Computed values

CaSeO2 [P3], element: Se
functional: r2SCAN
mean Se 3d5/2 core-level shift due to screening: 1.68 eV